DFT results

Task: estimate the r2SCAN meta-GGA result for Eu5Rh2 (C2/c).
Answer: bulk modulus 35 GPa

Q: What does r²SCAN+rVV10 give for C14H8Ag2N8 (P-1)?
A: The bulk modulus is 23 GPa.

Task: estimate the r2SCAN meta-GGA result for Sr3In2GeSi (Imm2).
Answer: bulk modulus 42 GPa

Q: What does r2SCAN meta-GGA give for MgCuGa2 (Cmcm)?
A: The bulk modulus is 85 GPa.

Task: estimate the r2SCAN meta-GGA result for VWRh2 (P4/mmm).
Answer: bulk modulus 286 GPa

Q: What does r2SCAN meta-GGA give for Ti2Rh5Sn (Pbam)?
A: The bulk modulus is 216 GPa.

Task: estimate the r2SCAN meta-GGA result for KGdW2O8 (C2/c).
Answer: bulk modulus 100 GPa

Q: What does r2SCAN meta-GGA give for Y5Ru2Zn (I4/mcm)?
A: The bulk modulus is 60 GPa.

Task: estimate the r²SCAN+rVV10 result for Ba2ZrSe2S2 (I4/mmm).
Answer: bulk modulus 59 GPa

Q: What does r2SCAN meta-GGA give for HfVO4F (C2/m)?
A: The bulk modulus is 136 GPa.

Task: estimate the r2SCAN meta-GGA result for CaY2Pd3 (P4/mmm).
Answer: bulk modulus 75 GPa

Q: What does r2SCAN meta-GGA give for CaAuIn2 (Cmcm)?
A: The bulk modulus is 64 GPa.

Task: estimate the r2SCAN meta-GGA result for CaMgPd (Pnma).
Answer: bulk modulus 55 GPa

Task: estimate the r2SCAN meta-GGA result for CaCuSi (Imm2).
Answer: bulk modulus 74 GPa

Q: What does r2SCAN meta-GGA give for LaYS2 (R-3m)?
A: The bulk modulus is 91 GPa.

Task: estimate the r²SCAN+rVV10 result for AuAsSe4 (P-1).
Answer: bulk modulus 17 GPa

Q: What does r2SCAN meta-GGA give for Mg6IrBi2 (P-62m)?
A: The bulk modulus is 49 GPa.

Task: estimate the r²SCAN+rVV10 result for C6H4BrNO (P21/c).
Answer: bulk modulus 13 GPa

Q: What does r²SCAN+rVV10 give for La2SbO (P4/nmm)?
A: The bulk modulus is 78 GPa.

Q: What does r2SCAN meta-GGA give for Y2ZrInO (P4/mmm)?
A: The bulk modulus is 95 GPa.

Task: estimate the r2SCAN meta-GGA result for LaAg2In2 (I4/mmm).
Answer: bulk modulus 71 GPa

Q: What does r2SCAN meta-GGA give for Pr2(HPO3)3·H2O (P21/c)?
A: The bulk modulus is 54 GPa.

Q: What does r²SCAN+rVV10 give for Ba8Sb4OF2 (I4/mmm)?
A: The bulk modulus is 40 GPa.

Q: What does r2SCAN meta-GGA give for TaPd6Sn (P4/mmm)?
A: The bulk modulus is 188 GPa.